DFT results

Compound	Symmetry	Method	Formation energy [eV per atom]
orthorhombic Y2CuMnO5	Pmn21	r²SCAN+U	-2.9
hexagonal YAlB4	P6/mmm	r2SCAN	-0.3
orthorhombic YFe2SiC	Cmcm	r2SCAN	-0.4
triclinic Cu2VO5	P-1	r2SCAN	-1.4